First-principles data

With GGA-PBEsol, we obtain for VNi$_{2}$Ga [P6$_{3}$/mmc, No. 194] a density of states within about 0.4 eV of the Fermi level of 0.778 states/eV per atom.

Calculations on NiCu$_{6}$Ge [Amm2, No. 38] with BEEF-vdW yield a density of states within about 0.4 eV of the Fermi level of 0.391 states/eV per atom.

With WC, we obtain for La$_{\mathrm{i}}$ (q = 0) in La$_{2}$Zn$_{2}$In [P4/mbm, No. 127] (periodic cell with 30 atoms) a density of states within about 0.4 eV of the Fermi level of 0.820 states/eV per atom.

With HSE06 hybrid DFT, we obtain for Hf$_{\mathrm{Zr}}$ (q = 0) (site 2 of 3) in HfZr$_{3}$WC$_{5}$ [R3m, No. 160] (periodic cell with 30 atoms) (remark: doubtful: the cells may differ in a second way, such as a distortion that only some of them made, so their differences needn't come from the stated change) a density of states within about 0.4 eV of the Fermi level of 0.136 states/eV per atom.

With GGA-PBEsol, we obtain for Au$_{\mathrm{Ga}}$ (5-fold site) in La$_{2}$Cu$_{4}$Ga$_{3}$Sn [C222, No. 21] (site fraction 1/9) a density of states within about 0.4 eV of the Fermi level of 0.528 states/eV per atom.

Calculations on Zn$_{\mathrm{i}}$ (q = 0) in La$_{2}$PdZn$_{4}$Ga$_{3}$ [P$\bar{4}$m2, No. 115] (periodic cell with 30 atoms) with GGA-PBEsol yield a density of states within about 0.4 eV of the Fermi level of 0.417 states/eV per atom.

Calculations on Pt substituting for V (12-fold site) in V5Se4 [I4/m] (1 in 15) with WC yield a density of states within about 0.4 eV of the Fermi level of 0.771 states/eV per atom.

Calculations on ZrSe [P6$_{3}$/mmc, No. 194] with GFN1-xTB (tight binding) yield a density of states within about 0.4 eV of the Fermi level of 2.808 states/eV per atom.

Calculations on a neutral Ge-on-Te antisite (site 10 of 10) in Ge4Bi3InTe10 [Pm] (36-atom cell) with r²SCAN+rVV10 (remark: doubtful: the average over energy may be far from the value at the Fermi level itself, and can even change the other way) yield a density of states within about 0.4 eV of the Fermi level of 0.256 states/eV per atom.

With TM, we obtain for Y2Ir2O7 [Fd-3m] a density of states within about 0.4 eV of the Fermi level of 0.431 states/eV per atom.

Calculations on CoNi$_{2}$Ir [P4/mmm, No. 123] with GGA-PBEsol yield a density of states within about 0.4 eV of the Fermi level of 1.340 states/eV per atom, a spin polarisation near the Fermi level of -35.11 % and a largest spin moment on one atom of 1.798 μB.

Calculations on Zr$_{\mathrm{Sr}}$ in SrY$_{3}$Zn$_{4}$ [P4/mmm, No. 123] (site fraction 1/4) with HISS yield a density of states within about 0.4 eV of the Fermi level of 0.554 states/eV per atom.

Calculations on RuRh4Al5 [P4/mmm] with r²SCAN+D3(BJ)-ATM yield a density of states within about 0.4 eV of the Fermi level of 0.244 states/eV per atom.

With DFT-LDA, we obtain for Pb substituting for In in HgInCl [I4/mmm] (1 in 10) a density of states within about 0.4 eV of the Fermi level of 0.211 states/eV per atom.

With HSE06 hybrid DFT, we obtain for Ta$_{\mathrm{Ir}}$ in IrAl$_{3}$ [P6$_{3}$/mmc, No. 194] (25% Ta doping) a density of states within about 0.4 eV of the Fermi level of 0.218 states/eV per atom.

With GGA-PBEsol, we obtain for Ta$_{\mathrm{Cu}}$ (q = 0) in TaCuGe [Pnma, No. 62] (periodic cell with 24 atoms) a density of states within about 0.4 eV of the Fermi level of 0.382 states/eV per atom.